Crystal; Space group; Case; Method; Remark; Result; experiment
PbHfNP; -; sheet, -3% biaxial strain in its plane; LDA; -; D(E) averaged from about 0.2 eV below to about 0.2 eV above EF 0.497 states/eV per atom; -
Ni2Cu3; C2/m; +1% biaxial strain in the (001) plane; PBE; doubtful; D(E) averaged from about 0.2 eV below to about 0.2 eV above EF 0.766 states/eV per atom; -
FeNiB₂; Amm2; -; AM05; -; "D(E) averaged from about 0.2 eV below to about 0.2 eV above EF 0.488 states/eV per atom; mean Fermi velocity ⟨vF⟩ 2.751 10⁵ m/s; spin polarisation of the electronic states near the Fermi level 1.84 %; maximum spin magnetic moment on a single atom 0.830 Bohr magnetons"; -
zincblende iron mononitride; -; biaxially strained by +0.5% in the (001) plane; r2SCAN; -; "D(E) averaged from about 0.2 eV below to about 0.2 eV above EF 0.550 states/eV per atom; mean Fermi velocity ⟨vF⟩ 4.065 10⁵ m/s; strain energy Es 0.462 meV/atom; mean biaxial stress (tension positive) 1.532 GPa"; -
YGa₂; P6/mmm; +1.5% [0001] uniaxial strain; r2SCAN; -; "D(E) averaged from about 0.2 eV below to about 0.2 eV above EF 0.357 states/eV per atom; mean Fermi velocity ⟨vF⟩ 6.853 10⁵ m/s; strain energy Es 1.640 meV/atom"; -
LaNiGa₂; Cmmm; +1.2% [010] uniaxial strain; PBE; -; "D(E) averaged from about 0.2 eV below to about 0.2 eV above EF 0.716 states/eV per atom; strain energy Es 1.013 meV/atom; uniaxial tensile stress (negative in compression) 1.563 GPa"; -
face-centered cubic gold; -; -; WC; -; "D(E) averaged from about 0.2 eV below to about 0.2 eV above EF 0.295 states/eV per atom; mean Fermi velocity ⟨vF⟩ 13.08 10⁵ m/s"; -
MnAu₂; I4/mmm; -; PBE; -; "D(E) averaged from about 0.2 eV below to about 0.2 eV above EF 0.331 states/eV per atom; mean Fermi velocity ⟨vF⟩ 7.850 10⁵ m/s; spin polarisation of the electronic states near the Fermi level -6.15 %; maximum spin magnetic moment on a single atom 3.879 Bohr magnetons; Drude ħω_p (rms average over x, y and z) 6.393 eV; unscreened plasma energy in the basal plane 6.460 eV"; ordered moment 3.04 μB (tetragonal, for Mn, 290 K)
TaWCr2P4; Amm2; -; r2SCAN; -; D(E) averaged from about 0.2 eV below to about 0.2 eV above EF 0.383 states/eV per atom; -
B2 PtAl; Pm-3m; -; r2SCAN+rVV10; -; "D(E) averaged from about 0.2 eV below to about 0.2 eV above EF 0.315 states/eV per atom; mean Fermi velocity ⟨vF⟩ 9.916 10⁵ m/s"; -
cubic trivanadium silicide; -; biaxially strained by -1% in the (001) plane; r2SCAN; -; D(E) averaged from about 0.2 eV below to about 0.2 eV above EF 1.319 states/eV per atom; -
RhCuAl; Fmmm; -; PBEsol; -; D(E) averaged from about 0.2 eV below to about 0.2 eV above EF 0.608 states/eV per atom; -
Ni; Fm-3m; -; LAK; -; "D(E) averaged from about 0.2 eV below to about 0.2 eV above EF 1.171 states/eV per atom; mean Fermi velocity ⟨vF⟩ 3.628 10⁵ m/s; spin polarisation of the electronic states near the Fermi level -78.14 %; VRH shear modulus G 107.5 GPa; aggregate Young's modulus Y (VRH) 274.3 GPa; C11 296.2 GPa"; shear modulus 76 GPa (electroformed), Young's modulus 200 GPa (fcc, 298 K), C11 247 GPa (cubic, single crystal, 298 K)
ZnRuP2; R3m; +0.8% biaxial strain in the (0001) plane; PBE; -; "D(E) averaged from about 0.2 eV below to about 0.2 eV above EF 0.741 states/eV per atom; mean Fermi velocity ⟨vF⟩ 3.623 10⁵ m/s"; -
Ti₃IrSi₄; Pm; -2% [001] uniaxial strain; LDA; -; "D(E) averaged from about 0.2 eV below to about 0.2 eV above EF 0.536 states/eV per atom; strain energy Es 2.405 meV/atom; uniaxial tensile stress (negative in compression) -2.819 GPa"; -
GaInZr2N4; Cmmm; -; PBEsol; -; D(E) averaged from about 0.2 eV below to about 0.2 eV above EF 0.255 states/eV per atom; -
MnCoF4; Cmmm; -; PBEsol; -; "D(E) averaged from about 0.2 eV below to about 0.2 eV above EF 0.488 states/eV per atom; spin polarisation of the electronic states near the Fermi level 100 %; maximum spin magnetic moment on a single atom 4.479 Bohr magnetons"; -
Co₂RuCu; P6̄m2; -; LDA; -; "D(E) averaged from about 0.2 eV below to about 0.2 eV above EF 1.016 states/eV per atom; mean Fermi velocity ⟨vF⟩ 3.173 10⁵ m/s; spin polarisation of the electronic states near the Fermi level -20.74 %; maximum spin magnetic moment on a single atom 1.152 Bohr magnetons"; -
SrZrNi2Ga2; Imm2; at 0.5 GPa; r2SCAN; -; D(E) averaged from about 0.2 eV below to about 0.2 eV above EF 0.691 states/eV per atom; -
B2 TaRu; Pm-3m; -; TPSS; -; "D(E) averaged from about 0.2 eV below to about 0.2 eV above EF 1.506 states/eV per atom; mean Fermi velocity ⟨vF⟩ 3.449 10⁵ m/s"; -
ordered W₀.₅Mo₀.₅; Imma; -; WC; -; D(E) averaged from about 0.2 eV below to about 0.2 eV above EF 0.527 states/eV per atom; -
TiSi (titanium monosilicide); Cmmm; biaxially strained by +1% in the (010) plane; r2SCAN; -; "D(E) averaged from about 0.2 eV below to about 0.2 eV above EF 0.506 states/eV per atom; mean Fermi velocity ⟨vF⟩ 4.739 10⁵ m/s; strain energy Es 1.523 meV/atom; mean biaxial stress (tension positive) 1.923 GPa"; -
InAgOTe; P3m1; at the lattice parameters of YAgOTe; PBEsol; -; "D(E) averaged from about 0.2 eV below to about 0.2 eV above EF 0.468 states/eV per atom; mean Fermi velocity ⟨vF⟩ 4.113 10⁵ m/s"; -
ordered Zr₀.₂₅Ti₀.₇₅N; Pm3̄m; -1% [001] uniaxial strain; PBEsol; -; "D(E) averaged from about 0.2 eV below to about 0.2 eV above EF 0.410 states/eV per atom; strain energy Es 1.474 meV/atom; uniaxial tensile stress (negative in compression) -5.075 GPa"; -
AuGaSe2; C2/m; on the lattice of AuGaS2; PBE; -; "D(E) averaged from about 0.2 eV below to about 0.2 eV above EF 0.284 states/eV per atom; mean Fermi velocity ⟨vF⟩ 7.394 10⁵ m/s"; -
ordered NiSi₀.₂₅Ge₀.₇₅; Pm; -2% [010] uniaxial strain; r2SCAN; -; "D(E) averaged from about 0.2 eV below to about 0.2 eV above EF 0.271 states/eV per atom; strain energy Es 2.106 meV/atom; uniaxial tensile stress (negative in compression) -2.284 GPa"; -
BaTi₃O₆; P4/mmm; -; vdW-DF-cx; -; "D(E) averaged from about 0.2 eV below to about 0.2 eV above EF 0.397 states/eV per atom; spin polarisation of the electronic states near the Fermi level 59.93 %; maximum spin magnetic moment on a single atom 1.515 Bohr magnetons"; -
B2 NiAl; Pm-3m; -; LDA; -; "D(E) averaged from about 0.2 eV below to about 0.2 eV above EF 0.394 states/eV per atom; mean Fermi velocity ⟨vF⟩ 7.306 10⁵ m/s; Drude ħω_p (rms average over x, y and z) 7.425 eV; (ρλ)_avg over directions 7.147 10⁻¹⁶ Ω m²"; -
C15 NbCr₂; Fd3̄m; biaxially strained by +2.4% in the (001) plane; LDA; -; D(E) averaged from about 0.2 eV below to about 0.2 eV above EF 1.071 states/eV per atom; -
TiIrAl₂; I4/mmm; -; LDA; -; "D(E) averaged from about 0.2 eV below to about 0.2 eV above EF 0.911 states/eV per atom; mean Fermi velocity ⟨vF⟩ 2.530 10⁵ m/s; spin polarisation of the electronic states near the Fermi level 70.45 %; maximum spin magnetic moment on a single atom 1.019 Bohr magnetons"; -
Au₄PbGeP₄; Amm2; -; vdW-DF2; -; D(E) averaged from about 0.2 eV below to about 0.2 eV above EF 0.396 states/eV per atom; -
NiB; P63/mmc; -; WC; -; "D(E) averaged from about 0.2 eV below to about 0.2 eV above EF 0.563 states/eV per atom; mean Fermi velocity ⟨vF⟩ 3.820 10⁵ m/s"; -